DFT results

With r²SCAN, we obtain for V6NiPd [Pm-3] a mean interband ε″ (800–2500 nm) of 69.
Calculations on ZrZnGa [P-6m2] with r²SCAN yield a mean interband ε″ (800–2500 nm) of 22.
With r²SCAN, we obtain for Cu2Au7 [P-62m, hexagonal] a mean interband ε″ (800–2500 nm) of 33.
Calculations on ZrTiCo [P21/m, monoclinic] with r²SCAN yield a mean interband ε″ (800–2500 nm) of 48.
With r²SCAN, we obtain for Y2Pd3 [Cmce, orthorhombic] a mean interband ε″ (800–2500 nm) of 34.
Calculations on Ca2Co2Rh2IrB4 [Fmmm, orthorhombic] with r²SCAN yield a mean interband ε″ (800–2500 nm) of 25.
Calculations on Ca2PdSi3 [Fmmm, orthorhombic] with r²SCAN yield a mean interband ε″ (800–2500 nm) of 17.
With r²SCAN, we obtain for LaAuZn2Ge [Imm2] a mean interband ε″ (800–2500 nm) of 22.
With r²SCAN, we obtain for Zr2MnFe3 [P63/mmc, hexagonal] a mean interband ε″ (800–2500 nm) of 43.
With r²SCAN, we obtain for ScNi6P4 [P-6m2, hexagonal] a mean interband ε″ (800–2500 nm) of 37.
With r²SCAN, we obtain for Y4CTe2Se [P2/m] a mean interband ε″ (800–2500 nm) of 11.
With r²SCAN, we obtain for Y6Ge3Se2S [C2/m, monoclinic] a mean interband ε″ (800–2500 nm) of 13.
Calculations on Ca2Mg6Sn3 [P-62m, hexagonal] with r²SCAN yield a mean interband ε″ (800–2500 nm) of 20.
Calculations on Au2Zn [Immm] with r²SCAN yield a mean interband ε″ (800–2500 nm) of 21.
With r²SCAN, we obtain for Hf2C [Pnma, orthorhombic] a mean interband ε″ (800–2500 nm) of 27.
Calculations on Ba3Au4Sb4 [C2/m, monoclinic] with r²SCAN+rVV10 yield a mean interband ε″ (800–2500 nm) of 19.
With r²SCAN, we obtain for LaIr2Ge [I41/amd, tetragonal] a mean interband ε″ (800–2500 nm) of 29.
Calculations on Sr2Ni2Ga3 [C2/m] with r²SCAN yield a mean interband ε″ (800–2500 nm) of 26.
Calculations on Sc3IrPd2Sn3 [P-62m, hexagonal] with r²SCAN yield a mean interband ε″ (800–2500 nm) of 12.
With r²SCAN, we obtain for LaHfZrN3 [P21/m, monoclinic] a mean interband ε″ (800–2500 nm) of 22.
Calculations on La8SiSe4S3 [R-3m, rhombohedral] with r²SCAN+rVV10 yield a mean interband ε″ (800–2500 nm) of 12.
With r²SCAN, we obtain for Pd5Zn3 [Cmmm, orthorhombic] a mean interband ε″ (800–2500 nm) of 30.
With r²SCAN, we obtain for Ti4Ru3Al [Pmmm, orthorhombic] a mean interband ε″ (800–2500 nm) of 32.
Calculations on Rh2SnSi [P21/c] with r²SCAN yield a mean interband ε″ (800–2500 nm) of 22.
With r²SCAN, we obtain for PrNi2Sn2 [I4/mmm, tetragonal] a mean interband ε″ (800–2500 nm) of 17.
Calculations on HoGa2 [P6/mmm, hexagonal] with r²SCAN yield a mean interband ε″ (800–2500 nm) of 9.6.
With r²SCAN, we obtain for Na2AuZn3 [R-3m] a mean interband ε″ (800–2500 nm) of 39.
Calculations on Sc4Ni2PdAu [R-3m] with r²SCAN yield a mean interband ε″ (800–2500 nm) of 11.
With r²SCAN, we obtain for Ti5Si2P [I4/mcm, tetragonal] a mean interband ε″ (800–2500 nm) of 32.
With r²SCAN, we obtain for Mg3RhAl3Ge2 [P-62m] a mean interband ε″ (800–2500 nm) of 16.
With r²SCAN, we obtain for Ti3Ir2Cu [Cmmm, orthorhombic] a mean interband ε″ (800–2500 nm) of 39.
Calculations on BaRu2P2 [I4/mmm, tetragonal] with r²SCAN yield a mean interband ε″ (800–2500 nm) of 12.